At the RPBE level, Ti2HfCN2 (P3m1) (-1.2% biaxial strain in the (0001) plane) shows a density of states within about 0.2 eV of the Fermi energy of 0.371 states/eV per atom, a strain energy of 5.265 meV per atom and an average of the two in-plane principal stresses (tension taken as positive) of -6.382 GPa.